| Formula | Space group | Method | Result |
|---|---|---|---|
| ZnIr2Sc | P4/mmm | DFT-r2SCAN | ΔHf -0.67 eV/atom |
| InAuAg2Ca4 | R-3m | DFT-r2SCAN | shear modulus μ 22.2 GPa; modulus of elasticity 57.1 GPa; Poisson ratio (ν) 0.29; density 5.63 g/cm^3; B 44.4 GPa; A^U 0.27 |
| Al7Rh5Sc6 | P6_3/mcm | DFT-r2SCAN | reflectivity (450 nm) 45 %; reflectivity (550 nm) 51 %; reflectivity (633 nm) 59 %; reflectivity (650 nm) 60 % |
| InAg5 | C2/m | DFT-r2SCAN | electric field gradient Vzz at In -0.61 ×10²¹ V/m²; asymmetry parameter η of the In EFG tensor 0.99; magnitude of e²qQ/h at the In site 11.4 MHz; highest nuclear quadrupole resonance frequency of indium 1.73 MHz |
| BeMoWB | Amm2 | DFT-r2SCAN | C_abs/V of a small sphere in water (400–700 nm) 13 μm²/μm³; C_abs/V of a small sphere in water (700–1350 nm) 5.8 μm²/μm³ |
| Ba2MnPuS5 | Cmc21 | DFT-HSE06 | calculated min. direct gap 1.31 eV |
| FrLiMgSe2 | I-4m2 | r²SCAN+rVV10 | electron effective mass mn* (density of states) 0.22 m_e; effective conduction band density of states (300 K) 2.7e+18 cm⁻³; energy separation to the next conduction band 1.02 eV; mh* 2.4 m_e; hole DOS mass mdh 6.6 m_e; effective density of states in the valence band at 300 K 4.2e+20 cm⁻³ |
| Bi6MgO20As4 | P-1 | DFT-r2SCAN | single-crystal elastic constant C44 51.1 GPa; single-crystal elastic constant C55 36.6 GPa; single-crystal elastic constant C66 22.5 GPa; single-crystal elastic constant C14 3.1 GPa; single-crystal elastic constant C15 -16.9 GPa; single-crystal elastic constant C16 -6.7 GPa |
| Al3Ga2Ag6 | R-3m | DFT-r2SCAN | real part of the dielectric constant at a wavelength of 633 nm -21; imaginary part of the dielectric function at 633 nm 18 |
| Sc2ZrP | Cmcm | DFT-r2SCAN | bulk modulus 96 GPa |
| ZnV2O4 | Cm | r²SCAN+U | single-crystal elastic constant C44 53.3 GPa; single-crystal elastic constant C55 56.6 GPa; single-crystal elastic constant C66 63.9 GPa; single-crystal elastic constant C15 -16.6 GPa; single-crystal elastic constant C25 20.6 GPa; single-crystal elastic constant C35 -1.8 GPa |
| PuK2S3 | C2/m | DFT-HSE06 | calculated min. direct gap 1.78 eV |
| HfNbMnFe | P4mm | DFT-r2SCAN | largest on-site spin moment (sphere-integrated) 1.23 μB |
| Sr4MgRe2O12 | R-3m | DFT-r2SCAN | electron effective mass 1.70 m_e |
| CsTlMgBr4 | P21/m | r²SCAN+rVV10 | calculated band gap 3.95 eV |
| Pu3U2O10 | C2/m | r²SCAN+U | saturation magnetisation μ_0M_s 0.93 T |